{"compound": "LiSnSb", "space_group": "F-43m", "system": "wavelength: 300, thickness: 10", "method": "GGA-PBE", "reflectivity at 300 nm [%]": 59, "Q_LSP (−ε′/ε″) at 300 nm": 1.69, "L* value": 96, "CIELAB red–green component": 0.00, "CIELAB b*": 2, "chroma √(a*² + b*²)": 2}